HSE06 on r2SCAN+rVV10 geometries predicts that a rutile TiO2/HfO2 (001) superlattice (fully relaxed P21/c cell, repeat of 2 + 1 cation layers) (remark: not checked against measurements; the rutile cell can't hold a distortion that may lower it; functionals give different space groups) has a theoretical band gap of 3.8 eV. hybrid DFT (HSE06) gives gadolinium-doped tetragonal ZrO2 (space group P42/nmc) with Gd on 12.5% of its cation sites and compensating vacancies on 3.12% of its O sites (cell and ions relaxed to zero stress, single Zr28Gd4O62 SQS cell) (remark: not checked against measurements; the tetragonal cell is distorted, and is tetragonal only on average; 4f levels left out) a theoretical band gap (counting any defect levels) of 5.6 eV. HSE06 on r2SCAN+rVV10 geometries predicts that wurtzite Ga0.75Sc0.25N with Al on 16.7% of the cation sites (stress-free, one quasi-random Ga28Sc12Al8N48 cell, uniform polarization reversal through the layered hexagonal structure) has a theoretical band gap (at the transition state) of 3.0 eV. HSE06 on r2SCAN+rVV10 geometries gives (Li, Nb) co-doped layered hexagonal GaN with 8.33% Li and 8.33% Nb on the cation sites, layers held flat (cell and ions relaxed to zero stress, single Ga40Li4Nb4N48 SQS cell) (remark: this method missed its lab check) a theoretical band gap (counting any defect levels) of 1.7 eV.